{"formula": "Al1 Pt1 Zn2", "sg": "P6_3/mmc", "xc": "DFT-PBEsol", "heat of formation [eV atom⁻¹]": -0.52}
{"formula": "Mg1 S1 Se4 Zn4", "sg": "R3m", "case": "at a pressure of 1.5 GPa", "xc": "DFT-PBEsol", "static εr": 9.3}
{"formula": "stannic oxide", "sg": "C2/m", "xc": "DFT-r2SCAN", "crystallographic density Dx [g/cm³]": 6.534, "mean nearest-neighbour distance [angstrom]": 2.056, "length of lattice vector a [angstrom]": 14.88, "b [angstrom]": 3.196, "lattice parameter c [angstrom]": 4.840, "cell angle beta (conventional cell) [degrees]": 93.22, "experiment": "SnO2 (rutile, P42/mnm): density 6.85 g/cm³"}
{"formula": "Mg4 S4 Sn1 Te1", "sg": "R3m", "xc": "DFT-PBEsol", "θD from the mean sound velocity [K]": 385.3}